r2SCAN+U run on SrNpF6 [Fm-3m] finished: average Sr Bader charge = 1.76 e, average Np Bader charge = 2.83 e, average F Bader charge = -0.77 e